{"compound": "Sr4IrCl3", "space_group": "P2/c, monoclinic", "method": "r2SCAN+rVV10", "Drude plasma energy ħΩ_p [eV]": 0.68, "rms electron group velocity at EF [×10⁵ m/s]": 2.33, "interconnect figure of merit ρλ [×10⁻¹⁶ Ω m²]": 294, "smallest intraband plasma frequency [eV]": 0.25, "highest plasma frequency ωp in any direction [eV]": 1.09, "ρλ product along the best axis [×10⁻¹⁶ Ω m²]": 125}
{"compound": "Ba2Ag2Ga", "space_group": "C2/m", "method": "r2SCAN", "Drude plasma energy ħΩ_p [eV]": 2.01, "rms electron group velocity at EF [×10⁵ m/s]": 2.93, "interconnect figure of merit ρλ [×10⁻¹⁶ Ω m²]": 39.6, "smallest intraband plasma frequency [eV]": 1.35, "highest plasma frequency ωp in any direction [eV]": 2.44, "ρλ product along the best axis [×10⁻¹⁶ Ω m²]": 29.3}
{"compound": "SrCa3", "space_group": "C2/m, monoclinic", "method": "r2SCAN", "Drude plasma energy ħΩ_p [eV]": 1.04, "rms electron group velocity at EF [×10⁵ m/s]": 2.28, "interconnect figure of merit ρλ [×10⁻¹⁶ Ω m²]": 116, "smallest intraband plasma frequency [eV]": 0.98, "highest plasma frequency ωp in any direction [eV]": 1.08, "ρλ product along the best axis [×10⁻¹⁶ Ω m²]": 105}
{"compound": "MgHfIrIn", "space_group": "P4mm", "method": "r2SCAN", "Drude plasma energy ħΩ_p [eV]": 1.99, "rms electron group velocity at EF [×10⁵ m/s]": 3.90, "interconnect figure of merit ρλ [×10⁻¹⁶ Ω m²]": 57.9, "smallest intraband plasma frequency [eV]": 1.66, "highest plasma frequency ωp in any direction [eV]": 2.53, "ρλ product along the best axis [×10⁻¹⁶ Ω m²]": 44.4}
{"compound": "Mn3In2O8", "space_group": "P-1, triclinic", "method": "r2SCAN+U", "Drude plasma energy ħΩ_p [eV]": 1.25, "rms electron group velocity at EF [×10⁵ m/s]": 1.74, "interconnect figure of merit ρλ [×10⁻¹⁶ Ω m²]": 61.8, "smallest intraband plasma frequency [eV]": 0.58, "highest plasma frequency ωp in any direction [eV]": 1.80, "ρλ product along the best axis [×10⁻¹⁶ Ω m²]": 35.3}
{"compound": "BaSr2Ga2", "space_group": "Cmc21", "method": "r2SCAN+rVV10", "Drude plasma energy ħΩ_p [eV]": 0.94, "rms electron group velocity at EF [×10⁵ m/s]": 1.58, "interconnect figure of merit ρλ [×10⁻¹⁶ Ω m²]": 94.3, "smallest intraband plasma frequency [eV]": 0.51, "highest plasma frequency ωp in any direction [eV]": 1.10, "ρλ product along the best axis [×10⁻¹⁶ Ω m²]": 71.0}
{"compound": "SrY2Ru", "space_group": "P4/mmm, tetragonal", "method": "r2SCAN", "Drude plasma energy ħΩ_p [eV]": 0.62, "rms electron group velocity at EF [×10⁵ m/s]": 1.89, "interconnect figure of merit ρλ [×10⁻¹⁶ Ω m²]": 272, "smallest intraband plasma frequency [eV]": 0.51, "highest plasma frequency ωp in any direction [eV]": 0.79, "ρλ product along the best axis [×10⁻¹⁶ Ω m²]": 164}
{"compound": "Ni2Pd9Zn", "space_group": "P4/mmm, tetragonal", "method": "r2SCAN", "Drude plasma energy ħΩ_p [eV]": 4.67, "rms electron group velocity at EF [×10⁵ m/s]": 3.39, "interconnect figure of merit ρλ [×10⁻¹⁶ Ω m²]": 9.91, "smallest intraband plasma frequency [eV]": 4.58, "highest plasma frequency ωp in any direction [eV]": 4.71, "ρλ product along the best axis [×10⁻¹⁶ Ω m²]": 9.82}
{"compound": "Ba8SbP4", "space_group": "C2/m", "method": "r2SCAN+rVV10", "Drude plasma energy ħΩ_p [eV]": 0.71, "rms electron group velocity at EF [×10⁵ m/s]": 2.38, "interconnect figure of merit ρλ [×10⁻¹⁶ Ω m²]": 245, "smallest intraband plasma frequency [eV]": 0.16, "highest plasma frequency ωp in any direction [eV]": 1.18, "ρλ product along the best axis [×10⁻¹⁶ Ω m²]": 91.5}
{"compound": "Y4PtBi", "space_group": "P21/m, monoclinic", "method": "r2SCAN", "Drude plasma energy ħΩ_p [eV]": 0.89, "rms electron group velocity at EF [×10⁵ m/s]": 1.59, "interconnect figure of merit ρλ [×10⁻¹⁶ Ω m²]": 112, "smallest intraband plasma frequency [eV]": 0.65, "highest plasma frequency ωp in any direction [eV]": 1.14, "ρλ product along the best axis [×10⁻¹⁶ Ω m²]": 79.0}
{"compound": "Sr2YAg", "space_group": "P4mm, tetragonal", "method": "r2SCAN", "Drude plasma energy ħΩ_p [eV]": 2.02, "rms electron group velocity at EF [×10⁵ m/s]": 3.43, "interconnect figure of merit ρλ [×10⁻¹⁶ Ω m²]": 46.7, "smallest intraband plasma frequency [eV]": 0.40, "highest plasma frequency ωp in any direction [eV]": 2.46, "ρλ product along the best axis [×10⁻¹⁶ Ω m²]": 31.8}
{"compound": "LaYCo8B2", "space_group": "P6/mmm, hexagonal", "method": "r2SCAN", "Drude plasma energy ħΩ_p [eV]": 3.04, "rms electron group velocity at EF [×10⁵ m/s]": 3.08, "interconnect figure of merit ρλ [×10⁻¹⁶ Ω m²]": 19.4, "smallest intraband plasma frequency [eV]": 2.52, "highest plasma frequency ωp in any direction [eV]": 3.86, "ρλ product along the best axis [×10⁻¹⁶ Ω m²]": 15.7}
{"compound": "Ba8Rh2Pd", "space_group": "C2/m, monoclinic", "method": "r2SCAN", "Drude plasma energy ħΩ_p [eV]": 2.06, "rms electron group velocity at EF [×10⁵ m/s]": 3.39, "interconnect figure of merit ρλ [×10⁻¹⁶ Ω m²]": 42.3, "smallest intraband plasma frequency [eV]": 2.00, "highest plasma frequency ωp in any direction [eV]": 2.13, "ρλ product along the best axis [×10⁻¹⁶ Ω m²]": 39.6}
{"compound": "LaI", "space_group": "P63/mmc", "method": "r2SCAN+rVV10", "Drude plasma energy ħΩ_p [eV]": 1.26, "rms electron group velocity at EF [×10⁵ m/s]": 3.25, "interconnect figure of merit ρλ [×10⁻¹⁶ Ω m²]": 112, "smallest intraband plasma frequency [eV]": 0.26, "highest plasma frequency ωp in any direction [eV]": 1.53, "ρλ product along the best axis [×10⁻¹⁶ Ω m²]": 76.4}
{"compound": "Ba3Sr2Au", "space_group": "Immm", "method": "r2SCAN", "Drude plasma energy ħΩ_p [eV]": 1.57, "rms electron group velocity at EF [×10⁵ m/s]": 2.25, "interconnect figure of merit ρλ [×10⁻¹⁶ Ω m²]": 52.2, "smallest intraband plasma frequency [eV]": 1.41, "highest plasma frequency ωp in any direction [eV]": 1.77, "ρλ product along the best axis [×10⁻¹⁶ Ω m²]": 49.8}
{"compound": "Sr5Ni4Zn", "space_group": "C2/m, monoclinic", "method": "r2SCAN", "Drude plasma energy ħΩ_p [eV]": 2.16, "rms electron group velocity at EF [×10⁵ m/s]": 2.85, "interconnect figure of merit ρλ [×10⁻¹⁶ Ω m²]": 32.7, "smallest intraband plasma frequency [eV]": 1.70, "highest plasma frequency ωp in any direction [eV]": 2.52, "ρλ product along the best axis [×10⁻¹⁶ Ω m²]": 23.0}